Relaxed structures from a DFT study of these cases:
- an O vacancy with added F near the interface of amorphous ZrO2 on amorphous Al2O3
- an O vacancy near the interface of amorphous ZrO2 on amorphous Al2O3

They can include metastable forms and reference structures, such as a clean host or a free molecule. Learned potentials proposed many of the starting structures, and made any amorphous part.

A periodic cell (Al52FO157Zr40, charge +1), relaxed in r2SCAN:
250
Lattice="11 0 0 0 11 0 0 0 23.5601" pbc="T T T"
O 0.732 4.482 0.136
Al 3.315 7.127 0.142
Zr 0.055 6.53 0.248
Zr 4.658 2.243 0.412
Zr 1.131 9.466 0.404
O 9.623 3.085 0.507
O 7.078 7.192 0.525
O 2.333 0.138 0.568
O 3.769 5.389 0.564
Zr 8.149 1.756 0.816
O 10.074 8.248 1.092
Zr 8.016 8.883 1.076
Zr 4.493 9.986 1.063
O 1.686 7.554 1.312
O 8.642 10.893 1.338
O 4.404 7.767 1.454
O 0.873 1.933 1.637
O 7.47 4.944 1.608
O 6.323 9.822 1.782
Zr 5.39 5.781 1.898
O 4.343 1.062 1.986
O 5.035 3.648 1.99
O 10.237 5.816 2.113
Zr 0.015 3.765 2.174
O 0.749 9.833 2.395
O 6.965 1.577 2.553
O 3.326 9.858 2.729
Zr 2.1 0.601 2.763
O 1.637 4.32 3.053
Zr 10.644 8.096 3.083
O 8.492 8.947 3.131
Zr 2.994 7.92 3.294
Zr 8.314 5.33 3.415
O 3.957 6.132 3.39
O 6.672 6.7 3.366
Zr 7.417 10.769 3.499
Zr 5.204 2.363 3.575
O 9.51 3.589 3.587
O 1.246 7.085 3.932
O 9.101 0.752 4.149
O 3.321 1.579 4.119
O 6.948 3.906 4.205
O 9.398 6.962 4.391
O 0.988 0.775 4.455
O 6.023 9.534 4.46
Zr 2.672 4.978 4.608
O 4.41 3.886 4.686
Zr 7.459 7.946 4.878
Zr 8.357 2.493 5.017
O 10.885 8.988 4.979
O 6.519 1.387 5.094
O 3.429 8.356 5.219
Zr 10.411 10.871 5.504
O 1.798 3.402 5.637
O 8.428 9.736 5.611
O 7.522 5.97 5.68
Zr 2.356 1.427 5.975
Zr 5.824 4.738 5.969
Zr 10.906 7.154 6.057
O 1.599 5.919 6.155
Zr 4.781 9.46 6.171
O 4.166 0.43 6.312
O 10.029 1.972 6.272
O 10.19 5.181 6.281
O 4.152 5.887 6.443
O 7.692 3.461 6.703
O 6.516 8.319 6.673
O 1.308 10.883 6.758
O 4.853 3.256 7.183
Zr 0.738 4.145 7.215
O 1.111 8.112 7.425
Zr 5.754 1.434 7.475
Zr 8.481 5.26 7.516
Zr 2.885 6.93 7.64
O 9.364 7.351 7.617
Zr 7.818 9.723 7.571
O 9.924 10.478 7.565
O 7.783 0.833 7.655
O 1.579 2.346 7.911
O 6.409 5.319 7.946
O 5.829 10.367 7.949
O 3.764 8.759 7.989
Zr 9.559 1.64 8.255
O 9.996 3.768 8.422
Zr 0.739 9.895 8.425
O 1.531 5.504 8.54
O 4.003 1.036 8.925
Zr 5.084 4.259 9.012
O 6.175 2.464 9.234
O 4.074 6.095 9.446
O 0.017 0.784 9.514
O 8.546 5.625 9.539
O 8.376 9.315 9.493
Zr 4.316 10.072 9.562
Zr 2.221 1.806 9.799
O 3.207 3.663 9.76
O 2.18 10.446 9.826
Zr 9.44 7.479 9.881
O 0.049 8.722 9.989
O 8.927 2.2 10.12
O 5.772 8.523 10.199
O 2.282 7.443 10.352
Zr 2.137 5.364 10.471
O 0.822 3.769 10.616
Zr 9.566 4.111 10.6
O 5.823 10.987 10.71
Zr 5.556 1.927 11.108
O 5.526 4.089 11.065
O 10.577 6.088 11.075
Zr 4.445 7.32 11.12
Zr 7.289 9.653 11.204
Zr 10.151 0.947 11.471
O 3.648 1.604 11.478
Zr 1.534 9.063 11.512
O 3.675 9.172 11.496
O 8.437 7.858 11.591
O 1.24 1.508 11.783
O 8.186 0.383 11.935
O 8.18 4.488 12.123
O 10.907 10.165 12.209
O 10.155 2.872 12.253
Al 6.466 4.858 12.266
O 3.205 5.969 12.285
O 6.119 6.593 12.255
Al 0.866 3.274 12.352
Al 10.654 6.338 12.84
O 6.419 2.125 12.936
Al 2.663 1.271 12.953
O 0.965 7.569 12.985
Al 7.542 7.365 13.112
O 0.682 4.911 13.21
O 6.986 9.116 13.189
O 2.092 10.437 13.34
Al 8.086 1.369 13.515
O 2.234 3.021 13.491
O 9.837 0.852 13.747
O 9.033 6.312 13.693
Al 2.389 6.724 13.683
O 4.169 0.688 13.873
O 6.546 4.596 14.014
Al 0.262 10.667 14.005
Al 8.348 4.544 14.113
O 3.502 8.092 14.17
Al 5.592 1.53 14.402
Al 3.533 9.994 14.389
O 8.629 2.828 14.474
O 7.007 0.492 14.71
Al 1.529 4.107 14.813
Al 6.875 9.745 14.846
O 0.939 1.242 14.917
O 6.732 7.274 14.884
Al 10.244 2.105 15.065
Al 4.952 7.571 15.142
O 4.425 5.756 15.163
O 1.95 5.861 15.239
O 10.702 9.742 15.308
Al 5.577 4.498 15.439
O 5.171 9.469 15.368
O 10.863 3.835 15.484
O 5.292 2.738 15.673
O 8.288 5.063 15.949
O 8.147 9.172 15.898
O 3.045 10.725 15.943
O 2.4 3.175 16.134
Al 8.091 7.349 16.095
Al 2.173 1.277 16.169
O 9.766 6.939 16.438
O 9.803 1.155 16.491
Al 3.209 6.055 16.479
Al 9.527 10.243 16.518
Al 10.086 5.014 16.635
O 4.263 7.471 16.877
O 5.901 4.775 17.201
Al 4.32 10.242 17.158
Al 5.528 2.282 17.443
Al 7.66 4.429 17.523
O 5.314 0.618 17.55
O 7.268 7.184 17.675
F 1.505 7.792 17.659
Al 8.765 1.731 17.779
O 7.212 2.67 17.756
O 9.396 3.772 17.835
Al 10.643 7.547 17.818
O 8.201 0.02 17.882
O 2.511 1.48 17.879
Al 2.6 3.294 17.91
O 3.222 5.106 17.946
O 0.193 5.705 17.872
O 10.315 9.382 17.917
Al 5.592 7.63 18.072
O 5.524 9.331 18.178
O 2.964 10.013 18.367
O 4.367 3.09 18.647
Al 4.914 4.89 18.706
Al 6.887 10.315 18.786
Al 2.188 8.66 19.01
O 1.247 3.49 19.098
O 7.898 5.171 19.168
Al 2.687 0.46 19.421
Al 0.422 4.986 19.431
O 5.272 6.523 19.372
Al 8.002 7.019 19.398
Al 10.642 10.302 19.413
O 9.368 1.944 19.455
O 9.798 7.249 19.503
O 0.845 0.56 19.642
O 7.579 8.869 19.644
Al 8.905 3.737 19.714
O 0.76 9.008 19.956
O 3.131 7.896 20.218
O 6.705 0.408 20.268
Al 0.93 2.196 20.335
O 1.15 6.31 20.305
O 5.38 4.39 20.447
O 2.698 1.936 20.482
Al 3.939 3.153 20.608
O 9.463 10.66 20.64
Al 8.3 1.199 20.703
O 10.3 4.304 20.68
Al 0.032 7.625 20.733
O 3.767 10.6 20.736
O 7.851 3.004 20.961
Al 2.772 6.332 21.101
O 7.301 6.961 21.114
Al 5.761 6.058 21.199
O 2.986 4.526 21.329
Al 5.293 0.267 21.439
Al 7.257 8.717 21.363
Al 4.002 8.881 21.44
O 5.062 2.196 21.589
O 5.681 9.359 21.746
Al 6.416 3.416 21.808
O 0.413 2.401 22.049
O 4.375 6.921 21.987
O 0.075 8.084 22.406
Al 9.506 10.593 22.398
O 8.458 0.997 22.478
Al 10.35 3.846 22.559
O 6.45 5.033 22.558
O 8.388 9.236 22.612
O 1.981 6.344 22.716
O 9.437 5.494 22.925
Al 2.501 4.532 23.138
O 3.128 8.905 23.067
O 0.072 10.96 23.083
O 5.095 0.34 23.224
O 2.767 2.757 23.402
Al 1.265 1.514 23.462
O 6.603 2.677 23.473
Al 7.771 5.664 23.544

A periodic cell (Al52FO157Zr40, charge +1), relaxed in r2SCAN:
250
Lattice="11 0 0 0 11 0 0 0 23.5601" pbc="T T T"
O 0.696 4.503 0.141
Al 3.259 7.133 0.102
Zr 0.01 6.553 0.172
Zr 4.612 2.247 0.432
Zr 1.091 9.465 0.388
O 9.598 3.09 0.511
O 3.717 5.404 0.547
O 7.083 7.233 0.531
O 2.292 0.144 0.579
Zr 8.118 1.784 0.832
O 10.086 8.287 1.046
Zr 8.025 8.911 1.052
Zr 4.47 9.979 1.06
O 1.66 7.545 1.267
O 4.367 7.768 1.423
O 8.602 10.928 1.397
O 7.428 4.957 1.611
O 0.836 1.937 1.662
O 6.307 9.818 1.759
Zr 5.34 5.783 1.887
O 4.333 1.059 1.997
O 4.987 3.659 2.006
O 10.206 5.861 2.11
Zr 10.991 3.797 2.162
O 0.747 9.8 2.396
O 6.953 1.598 2.592
O 3.318 9.862 2.726
Zr 2.072 0.592 2.769
O 1.61 4.315 3.062
Zr 10.622 8.046 3.061
O 8.484 8.927 3.11
Zr 2.956 7.92 3.263
Zr 8.275 5.326 3.418
O 3.922 6.133 3.373
O 6.629 6.685 3.383
Zr 7.414 10.765 3.466
Zr 5.178 2.373 3.594
O 9.484 3.589 3.578
O 1.232 7.051 3.912
O 3.29 1.59 4.117
O 9.072 0.725 4.196
O 6.933 3.904 4.226
O 9.376 6.949 4.399
O 0.975 0.74 4.472
O 6.035 9.549 4.457
Zr 2.649 4.985 4.606
O 4.394 3.901 4.698
Zr 7.443 7.934 4.877
Zr 8.351 2.489 5.029
O 10.892 8.956 4.968
O 6.486 1.416 5.145
O 3.413 8.369 5.176
Zr 10.406 10.828 5.522
O 1.795 3.392 5.641
O 8.452 9.669 5.637
O 7.512 5.963 5.704
Zr 2.341 1.409 5.978
Zr 5.809 4.749 5.985
Zr 10.886 7.142 6.066
Zr 4.764 9.443 6.15
O 1.582 5.915 6.161
O 4.157 0.413 6.282
O 10.039 1.964 6.284
O 10.173 5.166 6.291
O 4.146 5.905 6.441
O 7.703 3.443 6.724
O 6.494 8.302 6.666
O 1.308 10.857 6.779
O 4.853 3.251 7.191
Zr 0.722 4.123 7.208
Zr 5.761 1.415 7.419
Zr 8.478 5.239 7.544
O 1.089 8.087 7.451
O 7.788 0.803 7.638
Zr 7.813 9.689 7.577
O 9.929 10.452 7.578
Zr 2.87 6.906 7.665
O 9.361 7.323 7.653
O 1.57 2.328 7.916
O 5.823 10.358 7.929
O 6.412 5.299 7.975
O 3.751 8.746 7.976
Zr 9.549 1.619 8.255
O 9.999 3.74 8.438
Zr 0.75 9.871 8.448
O 1.525 5.461 8.542
O 3.977 1.003 8.872
Zr 5.093 4.215 9.03
O 6.176 2.415 9.22
O 4.086 6.064 9.42
O 0.007 0.748 9.522
O 8.402 9.298 9.5
Zr 4.317 10.055 9.539
O 8.584 5.587 9.58
Zr 2.258 1.781 9.773
O 3.208 3.651 9.778
O 2.194 10.423 9.84
Zr 9.47 7.451 9.904
O 0.062 8.717 10.049
O 8.925 2.176 10.135
O 5.797 8.5 10.163
O 2.294 7.42 10.304
Zr 2.119 5.341 10.479
O 0.81 3.726 10.647
Zr 9.6 4.063 10.623
O 5.843 10.96 10.683
Zr 5.659 1.898 11.117
O 5.606 4.052 11.076
O 10.648 6.074 11.096
Zr 4.488 7.276 11.073
Zr 7.295 9.623 11.19
O 3.734 1.614 11.449
Zr 10.189 0.858 11.455
O 3.692 9.126 11.474
O 8.455 7.85 11.598
Zr 1.572 8.971 11.553
O 1.303 1.447 11.758
O 8.224 0.345 11.954
O 8.252 4.477 12.172
O 3.26 5.911 12.204
O 6.168 6.564 12.228
O 10.179 2.728 12.283
Al 6.523 4.833 12.298
O 10.95 10.119 12.298
Al 0.888 3.177 12.366
Al 2.759 1.228 12.897
Al 10.77 6.291 12.866
O 6.495 2.117 12.962
O 1.134 7.462 13.027
Al 7.556 7.354 13.111
O 0.681 4.79 13.223
O 6.965 9.098 13.174
O 2.12 10.482 13.403
Al 8.128 1.34 13.536
O 2.234 2.904 13.546
O 9.106 6.342 13.71
O 4.27 0.628 13.812
Al 2.707 6.605 13.761
O 9.819 0.746 13.891
Al 0.328 10.694 14.043
O 6.622 4.615 14.067
Al 8.413 4.561 14.14
O 3.54 8.177 14.147
Al 5.64 1.516 14.403
Al 3.585 10.012 14.409
O 8.661 2.834 14.482
O 7.034 0.443 14.742
O 4.379 5.833 14.714
Al 1.538 4.079 14.83
Al 6.848 9.662 14.846
O 6.744 7.329 14.922
O 0.864 1.209 15.083
Al 10.234 2.135 15.105
O 1.961 5.835 15.232
Al 4.878 7.509 15.179
Al 5.408 4.576 15.325
O 10.832 9.643 15.369
O 10.861 3.844 15.524
O 5.17 9.453 15.468
O 5.235 2.766 15.606
O 8.233 9.165 15.84
O 3.082 10.802 15.941
O 8.448 5.223 15.977
Al 8.171 7.282 16.082
Al 2.202 1.343 16.207
O 2.414 3.202 16.176
O 9.962 7.084 16.409
O 9.655 1.239 16.524
Al 9.258 10.465 16.546
Al 10.302 5.22 16.621
Al 10.925 8.503 16.654
Al 2.481 6.13 16.926
O 4.123 7.311 16.866
O 5.852 4.902 17.064
Al 4.328 10.288 17.168
F 1.562 8.043 17.348
Al 5.538 2.341 17.366
O 7.264 2.86 17.529
Al 7.636 4.671 17.487
O 0.816 5.637 17.525
O 5.351 0.658 17.555
O 7.286 7.151 17.651
O 7.996 0.009 17.802
Al 8.528 1.679 17.768
O 10.313 9.72 17.803
O 2.527 1.517 17.916
Al 2.582 3.335 17.978
Al 5.525 7.567 17.991
O 9.665 4.432 18.132
O 3.251 5.089 18.109
O 5.466 9.283 18.177
O 2.921 10.057 18.362
O 4.462 3.099 18.614
Al 4.966 4.905 18.686
Al 6.787 10.282 18.838
Al 2.121 8.71 19.001
O 1.172 3.534 19.092
Al 0.197 5.049 19.186
O 7.608 5.114 19.219
O 9.135 2.086 19.335
Al 2.668 0.51 19.443
O 5.269 6.548 19.363
Al 7.962 6.994 19.428
Al 10.646 10.401 19.419
O 9.688 6.912 19.649
O 7.6 8.886 19.647
O 0.835 0.64 19.708
Al 8.829 3.874 19.786
O 0.627 8.987 19.831
O 1.12 6.274 20.144
O 3.056 7.915 20.183
O 6.658 0.447 20.258
Al 0.955 2.319 20.379
O 2.716 2.005 20.46
O 5.334 4.421 20.483
Al 3.955 3.202 20.618
Al 10.958 7.544 20.618
O 9.418 10.806 20.576
Al 8.228 1.294 20.716
O 10.288 4.256 20.733
O 3.723 10.622 20.733
Al 2.679 6.302 21.023
O 7.834 3.071 21.06
O 7.227 6.982 21.139
Al 5.699 6.084 21.205
O 2.952 4.522 21.344
Al 5.247 0.289 21.449
Al 7.228 8.723 21.364
Al 3.961 8.871 21.42
O 5.047 2.218 21.613
O 5.646 9.38 21.701
Al 6.37 3.461 21.868
O 4.303 6.953 21.95
O 0.411 2.4 22.088
O 0.044 8.064 22.306
Al 9.48 10.639 22.335
O 8.404 1.014 22.487
Al 10.32 3.85 22.552
O 6.372 5.078 22.606
O 8.375 9.284 22.579
O 1.923 6.346 22.658
O 9.386 5.497 22.937
O 3.087 8.924 23.047
Al 2.458 4.54 23.125
O 0.029 10.957 23.068
O 5.055 0.345 23.226
O 2.731 2.766 23.427
Al 1.234 1.523 23.489
O 6.559 2.703 23.518
Al 7.732 5.689 23.554

A periodic cell (Al52FO157Zr40, charge +2, net moment 1 μB), relaxed in r2SCAN:
250
Lattice="11 0 0 0 11 0 0 0 23.5601" pbc="T T T"
O 0.744 4.486 0.158
Al 3.33 7.144 0.162
Zr 0.074 6.53 0.285
Zr 4.673 2.243 0.402
Zr 1.149 9.485 0.376
O 9.624 3.095 0.519
O 7.081 7.201 0.537
O 2.374 0.143 0.585
O 3.793 5.404 0.576
Zr 8.161 1.76 0.806
O 8.86 10.857 0.954
O 10.052 8.217 1.109
Zr 8.019 8.906 1.053
Zr 4.516 10 1.092
O 1.702 7.572 1.342
O 4.429 7.792 1.469
O 0.889 1.929 1.634
O 7.477 4.952 1.596
O 6.387 9.915 1.798
Zr 5.409 5.794 1.896
O 4.381 1.06 1.992
O 5.052 3.646 1.987
O 10.226 5.777 2.122
Zr 0.037 3.755 2.179
O 0.746 9.863 2.381
O 7.032 1.522 2.562
Zr 2.116 0.606 2.761
O 3.341 9.859 2.763
O 1.658 4.333 3.052
Zr 10.628 8.174 3.083
O 8.499 9.026 3.121
Zr 2.982 7.922 3.313
Zr 8.35 5.331 3.382
O 3.958 6.142 3.391
O 6.688 6.696 3.37
Zr 5.229 2.36 3.55
O 9.53 3.587 3.596
Zr 7.35 10.744 3.642
O 1.201 7.14 3.958
O 9.101 0.75 4.132
O 3.341 1.582 4.118
O 6.962 3.89 4.187
O 9.385 6.988 4.374
O 1.003 0.781 4.459
O 5.964 9.464 4.474
Zr 2.71 4.95 4.607
O 4.437 3.869 4.681
Zr 7.456 7.912 4.886
Zr 8.369 2.497 4.991
O 10.845 9.018 5.002
O 6.523 1.349 5.092
O 3.396 8.303 5.273
Zr 10.411 10.901 5.492
O 1.811 3.385 5.633
O 8.355 9.78 5.586
O 7.528 5.955 5.683
Zr 2.378 1.418 5.972
Zr 5.85 4.705 5.966
Zr 10.93 7.145 6.01
O 1.609 5.899 6.129
Zr 4.763 9.417 6.201
O 4.178 0.393 6.301
O 10.031 1.983 6.264
O 10.192 5.189 6.271
O 4.165 5.848 6.447
O 7.698 3.451 6.689
O 6.521 8.289 6.685
O 1.321 10.883 6.762
O 4.854 3.229 7.177
Zr 0.734 4.136 7.192
O 1.101 8.093 7.412
Zr 5.743 1.406 7.47
Zr 8.487 5.262 7.512
O 9.917 10.474 7.541
Zr 2.888 6.908 7.605
O 9.341 7.358 7.613
Zr 7.814 9.704 7.567
O 7.77 0.819 7.658
O 1.568 2.342 7.906
O 6.417 5.294 7.949
O 3.752 8.733 8.013
O 5.825 10.338 7.963
Zr 9.539 1.64 8.237
O 9.995 3.766 8.416
Zr 0.729 9.878 8.397
O 1.528 5.495 8.523
O 3.977 1.01 8.895
Zr 5.078 4.244 9.004
O 6.16 2.442 9.233
O 4.064 6.085 9.445
O 10.994 0.771 9.499
O 8.548 5.616 9.541
O 8.39 9.323 9.494
Zr 4.303 10.06 9.565
O 3.197 3.654 9.743
Zr 2.218 1.797 9.771
O 2.163 10.428 9.824
Zr 9.441 7.471 9.863
O 0.048 8.718 9.988
O 8.908 2.198 10.105
O 5.764 8.509 10.207
O 2.264 7.423 10.38
Zr 2.124 5.344 10.454
O 0.816 3.742 10.622
Zr 9.565 4.104 10.588
O 5.811 10.978 10.711
Zr 5.587 1.921 11.112
O 5.534 4.077 11.062
O 10.589 6.072 11.068
Zr 4.434 7.301 11.117
Zr 7.282 9.642 11.183
Zr 10.136 0.928 11.427
O 3.663 1.627 11.451
Zr 1.528 9.04 11.486
O 3.66 9.162 11.497
O 8.427 7.839 11.567
O 1.238 1.468 11.774
O 8.19 0.381 11.937
O 8.187 4.489 12.137
O 10.134 2.826 12.236
O 10.888 10.14 12.237
Al 6.465 4.844 12.272
O 3.192 5.94 12.284
O 6.107 6.577 12.258
Al 0.846 3.231 12.352
Al 10.662 6.312 12.833
Al 2.702 1.25 12.905
O 6.441 2.132 12.948
O 0.958 7.554 13.007
Al 7.539 7.356 13.085
O 0.661 4.864 13.217
O 6.997 9.109 13.162
O 2.09 10.455 13.364
Al 8.098 1.374 13.51
O 2.174 2.933 13.534
O 9.039 6.323 13.696
Al 2.399 6.716 13.681
O 4.202 0.663 13.829
O 9.845 0.844 13.774
Al 0.297 10.737 13.934
O 6.551 4.588 14.029
Al 8.353 4.549 14.106
O 3.503 8.094 14.159
Al 5.61 1.51 14.399
Al 3.567 9.992 14.381
O 8.634 2.834 14.492
O 7.028 0.476 14.708
Al 1.515 4.096 14.816
Al 6.894 9.72 14.817
O 6.746 7.293 14.866
O 0.885 1.146 15.043
Al 10.221 2.1 15.108
O 4.414 5.744 15.125
Al 4.96 7.564 15.121
O 1.942 5.849 15.235
O 5.194 9.46 15.345
Al 5.546 4.474 15.428
O 10.709 9.791 15.361
O 10.866 3.814 15.513
O 5.269 2.706 15.676
O 8.246 9.161 15.81
O 8.309 5.133 15.95
O 3.08 10.74 15.935
O 2.396 3.164 16.139
Al 8.132 7.278 16.052
Al 2.201 1.284 16.196
O 9.827 6.979 16.426
O 9.746 1.135 16.507
Al 3.216 6.045 16.46
Al 10.099 5.016 16.655
Al 9.375 10.307 16.669
O 4.266 7.458 16.844
O 5.89 4.802 17.174
Al 4.297 10.241 17.187
Al 5.503 2.265 17.457
Al 7.644 4.449 17.506
O 5.325 0.594 17.619
O 7.289 7.214 17.633
O 7.175 2.692 17.735
F 1.468 7.809 17.687
Al 8.726 1.776 17.78
O 9.365 3.74 17.795
O 8.116 0.039 17.857
O 2.535 1.484 17.898
Al 2.601 3.302 17.923
O 3.214 5.11 17.933
O 0.149 5.705 17.925
Al 10.626 7.564 17.866
O 10.304 9.446 17.949
Al 5.601 7.616 18.035
O 5.481 9.307 18.169
O 2.928 10.021 18.37
O 4.367 3.102 18.641
Al 4.911 4.897 18.699
Al 6.794 10.351 18.78
Al 2.169 8.67 19.04
O 1.252 3.499 19.109
O 7.921 5.2 19.13
O 5.286 6.528 19.346
Al 2.683 0.466 19.445
O 9.355 1.934 19.434
Al 7.99 7.049 19.378
Al 0.433 4.99 19.474
O 9.782 7.298 19.524
Al 10.627 10.33 19.51
O 7.553 8.902 19.601
O 0.847 0.579 19.666
Al 8.898 3.747 19.699
O 0.747 9.019 19.988
O 3.127 7.897 20.226
O 6.681 0.428 20.26
O 1.131 6.327 20.345
Al 0.943 2.211 20.36
O 5.36 4.409 20.445
O 2.709 1.949 20.493
Al 3.94 3.173 20.63
Al 8.295 1.196 20.687
O 10.289 4.296 20.681
O 3.761 10.604 20.739
O 9.452 10.687 20.738
Al 0.01 7.644 20.776
O 7.807 3.021 20.889
Al 2.766 6.345 21.126
O 7.296 6.984 21.084
Al 5.766 6.074 21.189
O 2.973 4.538 21.342
Al 7.264 8.745 21.326
Al 5.291 0.271 21.445
Al 4.011 8.879 21.445
O 5.061 2.214 21.613
O 5.685 9.373 21.728
Al 6.425 3.428 21.81
O 4.382 6.933 21.987
O 0.432 2.434 22.064
O 8.411 1.109 22.44
O 0.112 8.087 22.448
O 6.474 5.052 22.538
Al 10.359 3.857 22.574
O 8.38 9.211 22.583
Al 9.429 10.674 22.59
O 1.996 6.35 22.749
O 9.457 5.509 22.926
O 0.14 10.983 23.026
O 3.143 8.915 23.077
O 5.108 0.337 23.23
Al 2.513 4.542 23.159
O 2.784 2.767 23.413
Al 1.284 1.509 23.456
O 6.614 2.71 23.487
Al 7.785 5.684 23.534
